Simulation summary

At the r²SCAN level, V4CuAgGa2 (Pm) shows an avg. distance from Cu to its 14 NNs of 2.834 Å and an avg. distance from Ag to its 14 NNs of 2.869 Å.

According to r²SCAN, Hf2CuAuZn8 (Immm) has an avg. distance from Cu to its 14 NNs of 2.837 Å.

According to r²SCAN, MgSc5Cu4Ni2 (Cm) has an avg. distance from Cu to its 14 NNs of 2.951 Å and an avg. distance from Ni to its 14 NNs of 2.946 Å.

According to r²SCAN, Sc4CuAg5 (Cmmm) has an avg. distance from Cu to its 14 NNs of 3.105 Å.